[r2SCAN] cubic RhCo4Hf [F-43m, #216]: shear modulus = 77.4 GPa, Young's modulus = 207 GPa, Poisson ratio = 0.33, density = 11.2 g/cm³, hydrostatic bulk modulus = 208 GPa, universal anisotropy index = 0.01
[r2SCAN] trigonal RhLa2Ge6 [P-3m1, #164]: shear modulus = 47.1 GPa, Young's modulus = 119 GPa, Poisson ratio = 0.27, density = 7.49 g/cm³, hydrostatic bulk modulus = 83.2 GPa, universal anisotropy index = 0.27
[r2SCAN] PuRuB2 [Pnma]: shear modulus = 118 GPa, Young's modulus = 295 GPa, Poisson ratio = 0.25, density = 12.2 g/cm³, hydrostatic bulk modulus = 195 GPa, universal anisotropy index = 0.15
[r2SCAN] tetragonal ordered ScMg0.25Zn0.75 [P4/mmm, #123]: shear modulus = 42.0 GPa, Young's modulus = 105 GPa, Poisson ratio = 0.25, density = 4.21 g/cm³, hydrostatic bulk modulus = 69.0 GPa, universal anisotropy index = 1.8
[r2SCAN] orthorhombic Zn3ScCa2 [Cmmm, #65]: shear modulus = 30.4 GPa, Young's modulus = 75.3 GPa, Poisson ratio = 0.24, density = 4.02 g/cm³, hydrostatic bulk modulus = 47.6 GPa, universal anisotropy index = 0.85
[r2SCAN] skutterudite Os4PrAs12: shear modulus = 89.5 GPa, Young's modulus = 223 GPa, Poisson ratio = 0.24, density = 9.50 g/cm³, hydrostatic bulk modulus = 145 GPa, universal anisotropy index = 0.07
[r2SCAN] tetragonal IrCoCaSi2 [I-4m2, #119]: shear modulus = 91.8 GPa, Young's modulus = 225 GPa, Poisson ratio = 0.22, density = 7.30 g/cm³, hydrostatic bulk modulus = 133 GPa, universal anisotropy index = 0.14
[r2SCAN+U] spinel cadmium manganite: shear modulus = 38.9 GPa, Young's modulus = 106 GPa, Poisson ratio = 0.37, density = 5.66 g/cm³, hydrostatic bulk modulus = 131 GPa, universal anisotropy index = 2.4